compound & space group & theory & result \\
\hline
monoclinic NaInS2 & Cm & r²SCAN+rVV10 & enthalpy of formation -1.07 eV/atom \\
monoclinic NaAgMoO4 & C2/c & DFT (r2SCAN) & V/N 15.4 Å³/atom \\
KZnN & P63/mmc & r²SCAN+rVV10 & B0 71 GPa \\
tetragonal In2Se2S & I41/amd & r²SCAN+rVV10 & computed electronic band gap 1.07 eV \\
tetragonal EuHBr & P4/nmm & DFT (r2SCAN) & enthalpy of formation -1.56 eV/atom \\
monoclinic Cd3AsI3 & Pm & r²SCAN+rVV10 & V/N 36.6 Å³/atom \\
scheelite-type NaLaW2O8 & I-4 & DFT (r2SCAN) & net spin moment 0.00 μ_B/atom \\
tetragonal Ca4PtAu2Cd & P4/mmm & DFT (r2SCAN) & enthalpy of formation -0.72 eV/atom \\